Calculated properties

r2SCAN+U shifted to the HSE06 gap predicts that La₂NiGaO₆ (P2₁/c) has a refractive index at long wavelengths of 2.42, an electronic permittivity of 5.85, a refractive index at 589 nm of 3.03, a birefringence at long wavelengths of 0.289, a birefringence at 589 nm of 0.422 and an onset of direct absorption at 1 per μm of 2.15 eV.
r2SCAN+U shifted to the HSE06 gap gives Ag₅Cr₂F₁₂ (C2/m) a refractive index at long wavelengths of 1.90, an electronic permittivity of 3.61, a birefringence at long wavelengths of 0.319, a birefringence at 589 nm of 2.039, an onset of direct absorption at 1 per μm of 1.98 eV and a computed onset above band gap of 0.05 eV.
r2SCAN+rVV10 shifted to the HSE06 gap gives Pb₂Bi₂Se₂S₃ (P3̄m1) a refractive index at long wavelengths of 3.78, an electronic permittivity of 14.3, a refractive index at 589 nm of 4.68, a birefringence at long wavelengths of 0.118, a birefringence at 589 nm of 0.471 and an onset of direct absorption at 1 per μm of 1.46 eV.
r2SCAN+rVV10 shifted to the HSE06 gap gives CoPaTe₂ (P1) a refractive index at long wavelengths of 3.83, an electronic permittivity of 14.7, a refractive index at 589 nm of 4.40, a birefringence at long wavelengths of 0.518, a birefringence at 589 nm of 0.784 and an onset of direct absorption at 1 per μm of 1.22 eV.
r2SCAN shifted to the HSE06 gap gives Y₃O₃Se (R3̄) a refractive index at long wavelengths of 2.52, an electronic permittivity of 6.33, a refractive index at 589 nm of 2.87, a birefringence at long wavelengths of 0.032, a birefringence at 589 nm of 0.064 and an onset of direct absorption at 1 per μm of 1.58 eV.
r2SCAN+rVV10 shifted to the HSE06 gap gives CsRbLiI₃ (Cmcm) a refractive index at long wavelengths of 1.80, an electronic permittivity of 3.22, a refractive index at 589 nm of 1.84, a birefringence at long wavelengths of 0.013, a birefringence at 589 nm of 0.015 and a Abbe number of 27.
r2SCAN shifted to the HSE06 gap predicts that Ac₅Ru₂O₁₂ (C2/m) has a refractive index at long wavelengths of 2.30, an electronic permittivity of 5.31, a refractive index at 589 nm of 1.98, a birefringence at long wavelengths of 0.436, a birefringence at 589 nm of 1.613 and an onset of direct absorption at 1 per μm of 1.77 eV.
Experimentally, TaSbO4 (stibiotantalite, Pna21) has a refractive index of 2.39 (single crystal, at 589 nm, least principal value) and a size of the birefringence of 0.08 (single crystal, at 589 nm). r2SCAN shifted to the HSE06 gap predicts that TaSbO4 (Pnna) has a refractive index at long wavelengths of 2.23, an electronic permittivity of 4.99, a refractive index at 589 nm of 2.31, a birefringence at long wavelengths of 0.094, a birefringence at 589 nm of 0.108 and a Abbe number of 22.
r2SCAN shifted to the HSE06 gap gives K₅IrO₆ (C2/m) a refractive index at long wavelengths of 2.45, an electronic permittivity of 6.03, a refractive index at 589 nm of 2.08, a birefringence at long wavelengths of 0.507, a birefringence at 589 nm of 0.869 and an onset of direct absorption at 1 per μm of 1.39 eV.
r2SCAN shifted to the HSE06 gap with spin–orbit coupling predicts that Ra₂PoBr₂ (P3̄m1) has a refractive index at long wavelengths of 2.10, an electronic permittivity of 4.41, a refractive index at 589 nm of 2.25, a birefringence at long wavelengths of 0.050, a birefringence at 589 nm of 0.091 and an onset of direct absorption at 1 per μm of 2.66 eV.
r2SCAN+rVV10 shifted to the HSE06 gap gives SrLaAgSe₃ (Pnma) a refractive index at long wavelengths of 2.53, an electronic permittivity of 6.40, a refractive index at 589 nm of 2.77, a birefringence at long wavelengths of 0.027, a birefringence at 589 nm of 0.068 and an onset of direct absorption at 1 per μm of 2.30 eV.
r2SCAN+U shifted to the HSE06 gap gives Co2Mn3Sn(PO4)6 (P1) a refractive index at long wavelengths of 1.81, an electronic permittivity of 3.28, a refractive index at 589 nm of 1.88, a birefringence at long wavelengths of 0.052, a birefringence at 589 nm of 0.056 and an onset of direct absorption at 1 per μm of 2.80 eV.